{"formula": "an extra Mo atom in amorphous ZrO2", "case": "charge +3, mean over cells' lowest sites", "xc": "r2SCAN", "remark": "a learned potential made the glass", "Bader partial charge of molybdenum [e]": 1.93, "total magnetic moment [Bohr magnetons]": 3}
{"formula": "(10-10)-oriented AlN whose outermost Al atoms each carry one NH₂ and whose outermost N atoms each carry one H", "case": "Mo atom (bonded to 2 O and 2 Cl, and to 2 N of the surface) of intact adsorbed MoO2Cl2, adsorbed at a surface density of 1.08 × 10¹⁴ per cm²", "xc": "r²SCAN on r²SCAN+rVV10 geometries", "remark": "less sure, as electrons probably drifted into a level that the hole pulls down", "Bader charge on Mo in the core-hole state, including the charge of the hole [e]": 2.19, "increase in the adsorbate's Bader electron population with the core hole (an overestimate of the charge transfer)": 0.45}
{"formula": "wurtzite gallium nitride", "sg": "P6₃mc, hexagonal", "case": "interstitial Mo atom, charge +4, atom: Mo with 5 N at 1.75 to 2.26 Å and 5 Ga at 2.44 to 2.63 Å, part of the defect", "xc": "r2SCAN", "Mo Bader charge q (ground state) [e]": 1.59}
{"formula": "bare Ni(111)", "case": "Mo atom (in Cl4Mo; bonded to 4 Cl, and to 3 Ni of the surface) of the adsorbed product of the step MoCl5 → MoCl4* + Cl*, coverage 1.20 per nm²", "xc": "r²SCAN on r²SCAN+rVV10 geometries", "remark": "the product may have lower forms", "ground-state q_Bader(Mo) [e]": 1.26, "Bader charge on Mo in the core-hole state, including the charge of the hole [e]": 0.99, "Mo local magnetic moment (spin part, ground state) [Bohr magnetons]": 1.85, "m_spin at the Mo site (core hole present) [Bohr magnetons]": 2.11, "increase in the adsorbate's Bader electron population with the core hole (an overestimate of the charge transfer)": 1.09}